First-principles data

We ran harmonic transition-state theory on RPBE//rev-vdW-DF2 on the loss of one H atom from adsorbed CH$_3$CH(CH$_3$)C(CH$_3$)CH$_3$ to the Ru(10$\bar{1}$5) surface, leaving CH$_3$C(CH$_3$)C(CH$_3$)CH$_3$* and H* and found that its log10 k$_f$(200 °C) in s⁻¹ is 13.0, its log10 k$_f$(300 °C) in s⁻¹ is 13.1, its log10 k$_f$(400 °C) in s⁻¹ is 13.1 and its 300 °C reverse rate constant per site at unit coverages, log10(k/s⁻¹) is 6.4.